Calculated properties

Compound, Space group, Functional, Density of states within about 0.2 eV of the Fermi level [states/eV per atom], Mean Fermi velocity [10⁵ m/s]
VNi, #123, WC, 0.941, 3.624